Simulation summary

Si(111) with adsorbed H covering the rest of the surface, band of the symmetric Si-H stretch of SiH2 bonded to Cl and Si (one mode per cell) at the reacting site after the step SiH2Cl2(g) → SiH2Cl* + Cl* (at two neighbouring top atoms (bare Si and bare Si)), in-plane cell area of 1.2 nm² by r2SCAN+rVV10 (remark: the product may have lower forms) → harmonic normal-mode frequency 2206 cm-1, ν_anh (Morse estimate) 2128 cm-1, harmonic freq. (deuterated, H → D) 1579 cm-1
a single Nb adatom at an A step (with a square microfacet) of Os(0001) by RPBE (remark: the same calculation in r2SCAN+rVV10 missed its lab check on barriers) → activation energy for adatom hopping on the upper terrace 0.524 eV, Ed for hopping along the lower side of the step edge 1.068 eV, downhill hopping barrier across the step, from the upper edge 0.939 eV, excess energy of the hop-down transition state over the terrace-hop transition state 0.596 eV, Ea for step descent by exchange (initial state at the upper step edge) 0.851 eV, ES barrier for descent by exchange, E_saddle(step) − E_saddle(terrace) 0.507 eV
gas-phase reaction of (η5-C5H5)Rh(η2-C2H4)2 with PH3 to form Rh(C2H4)2(PH2) and C5H6 by transition-state theory with Eckart tunneling on ωB97M-V//ωB97X-D3(BJ) (remark: this method missed its lab check on rates) → log10(k∞/k_coll) at 100 °C -25.1, log10(k∞/k_coll) at 200 °C -20.9, log10(k∞/k_coll) at 300 °C -18.0, log10(k∞/k_coll) at 400 °C -16.0
Si-Ge bond breaking by HF2⁻(aq) in SiGe modeled as a Si(GeH3)(OH)F-GeH3 cluster, associative attack at 1 molar etchant, with 3 more water molecules included explicitly by ωB97M-V/SMD//B3LYP-D4 (remark: this method missed its lab check; the vibrations don't confirm a saddle) → G(TS2) − G(separated reactants) for the Si–Ge bond-breaking step at 25 °C 35.1 kJ/mol